[r²SCAN+rVV10] C16H4Cl4N4 (P-1), (001) in-plane biaxial strain of +0.5%: strain energy Es = 0.018 meV atom⁻¹, average in-plane stress (tensile positive) = 0.061 GPa